{"compound": "Mg3Ag7Zn2", "space_group": "I4/mmm", "method": "r²SCAN", "L* (CIELAB colour)": 86, "a* value": 5, "b*": 0.00, "chroma C*": 5}
{"compound": "YbCmO4", "space_group": "#166", "method": "r²SCAN", "L* (CIELAB colour)": 56, "a* value": -11, "b*": 12, "chroma C*": 16}
{"compound": "SrYNi2P2", "space_group": "#194", "method": "r²SCAN", "L* (CIELAB colour)": 76, "a* value": -6, "b*": 25, "chroma C*": 26}
{"compound": "Sr3Cu9Ga2", "space_group": "#71", "method": "r²SCAN", "L* (CIELAB colour)": 81, "a* value": 2, "b*": 6, "chroma C*": 7}